VMo5Ge2 (space group P-4m2), neutral V-on-Mo antisite (next to 4 Ge, 8 Mo and 2 V), 32-atom cell | DFT (r2SCAN) | density of states within about 0.4 eV of the Fermi energy: 0.497 states/eV per atom
tetragonal ordered TiNiCuIn0.5Al0.5 (space group P-4m2, no. 115), W-for-Ti substitution (14-fold site), substitution level 1/8 | BEEF-vdW (remark: doubtful: it includes the strain energy of another functional's geometry) | substitution energy: 1.92 eV
monoclinic CaO2 (space group C2/c, no. 15), (010) surface plane, 8.9 Å thick film | HISS | valence band maximum below the vacuum level: 4.92 eV
tetragonal Ti2Mn2Ir2AlGe (space group P-4m2, no. 115) | DFT (r2SCAN) | lattice constant a: 4.227 Å | cell length c: 5.978 Å
triclinic VRuO3 (space group P-1, no. 2), (010) surface plane, 4.2 Å thick film | DFT (r2SCAN) | largest on-site spin moment: 0.000 μB
cubic K4Ta3BiO12 (space group Im-3m, no. 229), neutral O vacancy (next to 1 Bi and 1 Ta), 40-atom simulation cell | DFT (r2SCAN) | mean outward displacement of first-shell atoms from the defect site: -0.052 Å | maximum host-atom displacement Δr_max: 0.366 Å
tetragonal HfZr6In (space group P4/mmm, no. 123), neutral Zr vacancy (next to 4 In and 8 Zr), 32-atom simulation cell | HISS | density of states within about 0.4 eV of the Fermi energy: 0.879 states/eV per atom
trigonal Hf5Si3 (space group P-31m, no. 162), La-for-Hf substitution (15-fold site), substitution level 1/30 | rev-vdW-DF2 (remark: doubtful: it includes the strain energy of another functional's geometry) | substitution energy: 1.45 eV